compound  method  remark  ⟨v$_{F}$⟩ [10⁵ m/s]
hexagonal NiS  PW91  doubtful  3.594